Computed values

Formula, Space group, Case, Method, Result
cadmium selenate, Cmcm, (112) surface plane, r2SCAN+rVV10, specific surface energy 0.60 J/m2
SnNiTa, F-43m, "(210) surface plane, spin-unpolarized", r2SCAN, specific surface energy 1.65 J/m2
ordered Sc0.25In0.75N, P63mc, -, HSE06, calculated bandgap energy 2.06 eV
Cs5Ni2Fe3O10, Cc, -, r2SCAN+U, density ρ 5.10 g cm⁻³; ΔE vs. competing phases 153 meV/atom
Co2LaF7, P21, -, r2SCAN+U, volume per atom 12.9 Å^3/atom
Sr5As2O2, Ima2, -, r2SCAN, magnetic moment per atom 0.00 μB per atom
MnPr2TlTe5, P1, -, r2SCAN, density ρ 6.44 g cm⁻³; ΔE vs. competing phases 42 meV/atom; N(EF) 0.02 per eV per atom
sulvanite-type NbCu3Te4, -, -, HSE06, calculated bandgap energy 1.52 eV